compound; case; method; result
the product complex of the gas-phase ligand exchange Pt(CH3)F5 + Al(CH3)3 → Pt(CH3)2F4 + Al(CH3)2F; triplet; ωB97X-D3(BJ); "interatomic distance R(Pt-F) for the bond cleaved during the reaction 4.02 Å; Pt-F MBO (bond broken on reaction) 0.00; interatomic distance R(Al-C) for the bond cleaved during the reaction 3.52 Å; Al-C MBO (bond broken on reaction) 0.00; Pt-C bond distance (bond that forms during the reaction) 2.04 Å; Pt–C Mayer BO (bond made in the reaction) 0.98"
TS of the protolysis PtF6(g) + CH3CH(CH3)OH(g) → Pt(CH3CH(CH3)O)F5(g) + HF(g); step 2 of 2 on the triplet surface; ωB97X-D3(BJ); "interatomic distance R(Pt-F) for the bond cleaved during the reaction 2.35 Å; Pt-F MBO (bond broken on reaction) 0.23; interatomic distance R(H-O) for the bond cleaved during the reaction 3.36 Å; H-O MBO (bond broken on reaction) 0.00; Pt-O bond distance (bond that forms during the reaction) 2.77 Å; Pt–O Mayer BO (bond made in the reaction) 0.13"